Calculated properties

formula & space group & system & functional & EA [eV] \\
\hline
(010)-oriented InScTe$_{3}$ surface & Cmc2$_{1}$ & outermost layer Te, subsurface Te and In, from the bulk band edges & r2SCAN+rVV10 & 4.6 \\
Na(H3PO4)(HSO4) & P21 & (101) surface, ending in Na over H, from the bulk band edges & HSE06 & 1.0 \\